Simulation summary

Formula	Symmetry	Case	Functional	Remark	Result
Sr2Zn(OH)6	P2_1/c	hole carriers	HSE06 + SOC	-	maximum power factor divided by relaxation time at 600 K 10 ×10¹⁰ W/(m K² s); maximum power factor divided by relaxation time at 900 K 8.8 ×10¹⁰ W/(m K² s)
ZnS	P3m1	electrons in the conduction band	HSE06 + SOC	-	maximum power factor divided by relaxation time at 300 K 1.8 ×10¹⁰ W/(m K² s); maximum power factor divided by relaxation time at 600 K 4.5 ×10¹⁰ W/(m K² s); maximum power factor divided by relaxation time at 900 K 8.3 ×10¹⁰ W/(m K² s)
Pb5I2F8	R3m	electrons in the conduction band	r2SCAN + SOC	-	maximum power factor divided by relaxation time at 300 K 8.2 ×10¹⁰ W/(m K² s); maximum power factor divided by relaxation time at 600 K 9.9 ×10¹⁰ W/(m K² s); maximum power factor divided by relaxation time at 900 K 11 ×10¹⁰ W/(m K² s)
19H-SiC	P3m1	electrons	HSE06 + SOC	-	maximum power factor divided by relaxation time at 300 K 6.3 ×10¹⁰ W/(m K² s); maximum power factor divided by relaxation time at 600 K 18 ×10¹⁰ W/(m K² s); maximum power factor divided by relaxation time at 900 K 33 ×10¹⁰ W/(m K² s)
BaCaGe	Pnma	electrons in the conduction band	HSE06 + SOC	-	maximum S²σ/τ at 600 K for abs(S) ≥ 100 μV/K 8.1 ×10¹⁰ W/(m K² s)
Cu3VTeS3	R3m	electrons in the conduction band	HSE06 + SOC	-	maximum power factor divided by relaxation time at 300 K 20 ×10¹⁰ W/(m K² s); maximum power factor divided by relaxation time at 600 K 30 ×10¹⁰ W/(m K² s); maximum power factor divided by relaxation time at 900 K 34 ×10¹⁰ W/(m K² s)
NaLi3Si6	Pnma	holes	HSE06 + SOC	-	maximum power factor divided by relaxation time at 900 K 16 ×10¹⁰ W/(m K² s)
SrLa2WO7	P21/c	electrons	HSE06 + SOC	The electrons are so heavy that they may hop rather than move in bands, which the calculation assumes	maximum power factor divided by relaxation time at 300 K 7.7 ×10¹⁰ W/(m K² s)